Simulation summary

ordered In0.5Al0.5Te (P-6m2) / MACE-MPA-0+D3(BJ) (machine-learned potential) / Hill-averaged shear modulus G_H: 12.70 GPa / VRH-averaged elastic modulus E: 32.48 GPa / elastic stiffness constant C11: 58.56 GPa / elastic stiffness constant C12: 23.14 GPa / elastic stiffness constant C13: 12.95 GPa / elastic stiffness constant C33: 26.52 GPa
Hf2ZrSe6 (C2/m) / MACE-MPA-0+D3(BJ) (machine-learned potential) / ΔE_f: -1.37 eV per atom
Sn3S2Se4 (R3), ultrathin sheet, 2 layers / PET-OMat-S+D3(BJ) (machine-learned potential) / cleavage energy: 0.36 J/m²
WSiGe (Pmmn), Re substituting for W (next to 6 Ge and 4 Si), 1 in 8 / PBEsol (remark: doubtful: it includes the strain energy of another functional's geometry) / ΔE_sub: 0.14 eV
Rh2CdPb3 (Fmm2), (110) surface, 7.5 Å film / PBE / surface energy: 0.74 J/m²
BiSb3Te6 (Cm), ultrathin sheet, 1 layer / PBEsol+D3 / CBM depth below vacuum: 4.22 eV
layered lithium niobite(11-20) surface, 5.8 Å film / PBEsol / ionization potential (IP): 2.87 eV
B6C3SeS2, neutral Se_S center in a sheet, 36-atom cell / PBEsol / distance between the outermost atomic planes: 2.868 Å / mean radial displacement of the defect's first coordination shell (positive outward): 0.029 Å / maximum host-atom displacement: 0.043 Å
SiO2 (silicon dioxide) (P6_322), neutral V_O center (site 2 of 2), 36-atom cell / PBEsol (remark: doubtful: the cell's symmetry or starting geometry may have kept it from a lower structure) / mean radial displacement of the defect's first coordination shell (positive outward): -0.359 Å / maximum host-atom displacement: 0.359 Å
beta-germanium(IV) nitride(0001) surface, 4.6 Å film / HSE06@PBE / CBM depth below vacuum: 5.46 eV
MgBC(11-20) surface (P-6m2), 10.0 Å film / PBEsol+D3(BJ) / theoretical E_gap: 0.00 eV
Si3C (Imm2) / WC (remark: doubtful: it includes the strain energy of another functional's geometry) / ΔE_mix vs. P63/mmc Si and P63/mmc C: 130.0 meV per atom